First-principles data

compound, case, functional, remark, harmonic wavenumber of the O–H stretching mode [cm-1], d(O–H) [Å], Bader charge of H [e]
interstitial H in amorphous In-Ga-Zn oxide (In:Ga:Zn = 3:2:1), "charge +1, as a hydroxyl whose O is bonded to Zn at 2.08 Å, In at 2.15 Å, In at 2.32 Å, with the next O 1.68 Å from H", r2SCAN, a learned potential made the glass; this method's wavenumbers just missed their lab check, 3074, 0.999, 0.62
interstitial H in amorphous InGaZnO4, "charge -1, as a hydroxyl whose O is bonded to Zn at 2.05 Å, In at 2.24 Å, In at 2.40 Å, with the next O 1.74 Å from H", r2SCAN, a learned potential made the glass; this method's wavenumbers just missed their lab check, 3182, 0.992, 0.60
interstitial hydrogen in amorphous gallium zinc oxide (Ga:Zn = 2:1), "q = +1, hydroxyl with O–Ga = 1.89 Å and O–Zn = 1.95 Å, next O at 1.91 Å from H", r2SCAN, a learned potential made the glass; this method's wavenumbers just missed their lab check, 3656, 0.968, 0.61
"H_i defect in amorphous In-Ga-Zn oxide, cation ratio In:Ga:Zn = 1:1:4", "q = +1, hydroxyl site: O coordinated by Zn (2.05 Å), Zn (2.05 Å), Zn (2.15 Å), next O 1.9 Å away from H", r2SCAN, a learned potential made the glass; this method's wavenumbers just missed their lab check, 3332, 0.987, 0.61
interstitial H in amorphous Ga-Zn oxide (Ga:Zn = 5:1), "charge -1, as a hydroxyl whose O is bonded to Ga at 1.96 Å, Ga at 2.02 Å, Ga at 2.30 Å, with the next O 2.14 Å from H", r2SCAN, a learned potential made the glass; this method's wavenumbers just missed their lab check, 3576, 0.974, 0.62
interstitial H in amorphous In-Ga-Zn oxide (In:Ga:Zn = 10:1:1), "charge +1, as a hydroxyl whose O is bonded to Ga at 1.86 Å, In at 2.24 Å, with the next O 1.77 Å from H", r2SCAN, a learned potential made the glass; this method's wavenumbers just missed their lab check, 3105, 0.996, 0.62
"H_i defect in amorphous In-Ga-Zn oxide, cation ratio In:Ga:Zn = 2:1:3", "+1 charge state, OH with O bonded to Zn (2.06 Å) and In×2 (2.28/2.38 Å), d(H···O) = 2.13 Å to the next O", r2SCAN, a learned potential made the glass; this method's wavenumbers just missed their lab check, 3465, 0.981, 0.60
interstitial H in amorphous In-Ga-Zn oxide (In:Ga:Zn = 3:1:2), "charge +1, as a hydroxyl whose O is bonded to Zn at 1.87 Å, Zn at 1.96 Å, with the next O 1.88 Å from H", r2SCAN, a learned potential made the glass; this method's wavenumbers just missed their lab check, 3554, 0.973, 0.58
interstitial H in amorphous In-Ga-Zn oxide (In:Ga:Zn = 1:1:2), "charge -1, as a hydroxyl whose O is bonded to Zn at 2.01 Å, Zn at 2.02 Å, Zn at 2.03 Å, with the next O 1.99 Å from H", r2SCAN, a learned potential made the glass; this method's wavenumbers just missed their lab check, 3331, 0.987, 0.61
H_i in amorphous In2O3, "q = +1, hydroxyl site: O coordinated by In (2.14 Å), In (2.28 Å), In (2.34 Å), next O 1.52 Å away from H", r2SCAN, a learned potential made the glass; this method's wavenumbers just missed their lab check, 2522, 1.027, 0.63
"H_i defect in amorphous In-Ga-Zn oxide, cation ratio In:Ga:Zn = 4:1:1", "q = -1, hydroxyl, d(O–In) = 2.16, 2.40 Å, d(O–Zn) = 2.21 Å, d(H···O) = 1.52 Å to the next O", r2SCAN, a learned potential made the glass; this method's wavenumbers just missed their lab check, 2920, 1.002, 0.62
"H_i defect in amorphous In-Ga-Zn oxide, cation ratio In:Ga:Zn = 1:2:1", "q = -1, hydroxyl with O–Ga = 1.96 Å and O–Zn = 2.06 Å, next O at 1.99 Å from H", r2SCAN, a learned potential made the glass; this method's wavenumbers just missed their lab check, 3652, 0.969, 0.60
"H_i defect in amorphous In-Ga-Zn oxide, cation ratio In:Ga:Zn = 2:1:1", "-1 charge state, OH with O bonded to Zn (2.13 Å) and In×2 (2.26/2.31 Å), d(H···O) = 1.58 Å to the next O", r2SCAN, a learned potential made the glass; this method's wavenumbers just missed their lab check, 2723, 1.017, 0.61
interstitial hydrogen in amorphous indium zinc oxide (In:Zn = 1:5), "q = -1, O–H group with O–Zn = 1.97, 2.13 Å, O–In = 2.30 Å, H···O = 1.64 Å to the next O", r2SCAN, a learned potential made the glass; this method's wavenumbers just missed their lab check, 2886, 1.006, 0.60
interstitial H in amorphous In-Ga oxide (In:Ga = 3:1), "charge -1, as a hydroxyl whose O is bonded to Ga at 1.91 Å, In at 2.23 Å, with the next O 1.54 Å from H", r2SCAN, a learned potential made the glass; this method's wavenumbers just missed their lab check, 3068, 0.995, 0.62
interstitial hydrogen in amorphous indium silicon oxide (In:Si = 5:1), "q = +1, hydroxyl site: O coordinated by In (2.12 Å), In (2.26 Å), In (2.52 Å), next O 1.88 Å away from H", r2SCAN, a learned potential made the glass; this method's wavenumbers just missed their lab check, 3432, 0.979, 0.59
"H_i defect in amorphous In-Ga-Zn oxide, cation ratio In:Ga:Zn = 4:2:3", "q = -1, hydroxyl, d(O–Ga) = 1.95 Å, d(O–Zn) = 2.26 Å, d(O–In) = 2.35 Å, d(H···O) = 1.54 Å to the next O", r2SCAN, a learned potential made the glass; this method's wavenumbers just missed their lab check, 2624, 1.022, 0.61
"H_i defect in amorphous In-Ga-Zn oxide, cation ratio In:Ga:Zn = 2:1:2", "-1 charge state, OH with O bonded to Zn (2.06 Å) and In×2 (2.17/2.36 Å), d(H···O) = 1.68 Å to the next O", r2SCAN, a learned potential made the glass; this method's wavenumbers just missed their lab check, 3130, 0.993, 0.60
interstitial hydrogen in amorphous indium zinc oxide (In:Zn = 1:1), "q = -1, hydroxyl site: O coordinated by In (2.24 Å), In (2.31 Å), In (2.52 Å), next O 2.27 Å away from H", r2SCAN, a learned potential made the glass; this method's wavenumbers just missed their lab check, 3665, 0.971, 0.57
H_i in amorphous Ga2O3, "q = -1, hydroxyl site: O coordinated by Ga (1.96 Å), Ga (1.97 Å), Ga (2.33 Å), next O 2.57 Å away from H", r2SCAN, a learned potential made the glass; this method's wavenumbers just missed their lab check, 3740, 0.966, 0.61